formula  symmetry  case  method  result
SnGeO4  I41md  -  DFT (r2SCAN)  computed Kane energy at the minimum direct band gap 0.00 eV
ZnAlSbTe  R3m, No. 160  -  DFT (r2SCAN)  computed Kane energy at the minimum direct band gap 2.68 eV
CoSeCl  C2/m, No. 12  gap: G0W0, wavelength: 193, thickness: 500  r2SCAN+rVV10  computed Kane energy at the minimum direct band gap 0.00 eV
BaV₃O₈  P2₁/m, No. 11  gap: HSE06, wavelength: 365, thickness: 500  r2SCAN+U  computed Kane energy at the minimum direct band gap 0.11 eV
ZnAl2Se4  I-4  -  r2SCAN+rVV10  computed Kane energy at the minimum direct band gap 7.16 eV
ilmenite-type zinc metatitanate  R3̄, No. 148  -  r2SCAN+rVV10  computed Kane energy at the minimum direct band gap 0.03 eV
MgP₂  Pna2₁, No. 33  gap: HSE06, wavelength: 589, thickness: 500  DFT (r2SCAN)  computed Kane energy at the minimum direct band gap 0.21 eV
Cu2SiS3  Cmc21  gap: G0W0, wavelength: 248, thickness: 500  DFT (r2SCAN)  computed Kane energy at the minimum direct band gap 0.11 eV
LiSi₂N₃  Cmc2₁, No. 36  -  DFT (r2SCAN)  computed Kane energy at the minimum direct band gap 0.86 eV
Cd2GeSiP4  I-4  gap: HSE06, wavelength: 589, thickness: 500  DFT (r2SCAN)  computed Kane energy at the minimum direct band gap 0.00 eV
Bi2MoO6  Pca21  gap: HSE06, wavelength: 589, thickness: 500  DFT (r2SCAN)  computed Kane energy at the minimum direct band gap 0.01 eV
InGa₂N₃  Cmc2₁, No. 36  -  DFT (r2SCAN)  computed Kane energy at the minimum direct band gap 6.35 eV
γ-silver tungstate  -  gap: HSE06, wavelength: 589, thickness: 500  DFT (r2SCAN)  computed Kane energy at the minimum direct band gap 0.00 eV
Ge₂TeSe₂  Cc, No. 9  gap: HSE06, wavelength: 589, thickness: 500  r2SCAN+rVV10  computed Kane energy at the minimum direct band gap 0.08 eV
ZnInAsSe  R3m  -  r2SCAN+rVV10  computed Kane energy at the minimum direct band gap 6.04 eV
silicon monoselenide  Cmc2₁, No. 36  -  DFT (r2SCAN)  computed Kane energy at the minimum direct band gap 0.13 eV
monoclinic sodium antimony disulfide  C2/c, No. 15  gap: HSE06, wavelength: 589, thickness: 500  r2SCAN+rVV10  computed Kane energy at the minimum direct band gap 0.00 eV
Pb₄La₂O₇  P1̄, No. 2  -  DFT (r2SCAN)  computed Kane energy at the minimum direct band gap 0.01 eV
Al₂SeS  P3m1, No. 156  -  DFT (r2SCAN)  computed Kane energy at the minimum direct band gap 1.04 eV
Cu₂CdO₄  I4₁/a, No. 88  -  DFT (r2SCAN)  computed Kane energy at the minimum direct band gap 0.00 eV
Zn₂V₃O₈  P6₃mc, No. 186  -  r2SCAN+U  computed Kane energy at the minimum direct band gap 0.14 eV; computed optical absorption edge minus bandgap 0.01 eV; optical anisotropy Δn (589 nm) 0.266; refractive index at 589 nm 2.61
Ba₃In₂O₆  I4/mmm, No. 139  gap: HSE06, wavelength: 532, thickness: 500  DFT (r2SCAN)  computed Kane energy at the minimum direct band gap 3.42 eV
In₂GeTe  I4̄2d, No. 122  gap: HSE06, wavelength: 589, thickness: 500  DFT (r2SCAN)  computed Kane energy at the minimum direct band gap 9.59 eV
CaMnSnO₄  Imma, No. 74  -  r2SCAN+U  computed Kane energy at the minimum direct band gap 0.00 eV; computed optical absorption edge minus bandgap 2.49 eV; optical anisotropy Δn (589 nm) 0.037; refractive index at 589 nm 1.99
gadolinium tungstate  Pbcn, No. 60  -  r2SCAN+U  computed Kane energy at the minimum direct band gap 0.23 eV; computed optical absorption edge minus bandgap 0.05 eV; optical anisotropy Δn (589 nm) 0.007; refractive index at 589 nm 1.80
SrCaGe  Pnma, No. 62  -  DFT (r2SCAN)  computed Kane energy at the minimum direct band gap 2.18 eV
Gd₂W₂O₉  P2₁/c, No. 14  -  r2SCAN+U  computed Kane energy at the minimum direct band gap 0.47 eV; computed optical absorption edge minus bandgap 0.00 eV; optical anisotropy Δn (589 nm) 0.145; refractive index at 589 nm 2.37
SrTi₂O₅  Cmcm, No. 63  gap: HSE06, wavelength: 589, thickness: 500  DFT (r2SCAN)  computed Kane energy at the minimum direct band gap 0.00 eV
LN-type zinc metastannate  -  -  DFT (r2SCAN)  computed Kane energy at the minimum direct band gap 0.06 eV
YAgTe2  P-421m  -  r2SCAN+rVV10  computed Kane energy at the minimum direct band gap 0.00 eV
Ca5Ga2As6  Pbam  gap: HSE06, wavelength: 1100, thickness: 500  DFT (r2SCAN)  computed Kane energy at the minimum direct band gap 0.01 eV
In3GaO6  R3  -  r2SCAN+rVV10  computed Kane energy at the minimum direct band gap 0.19 eV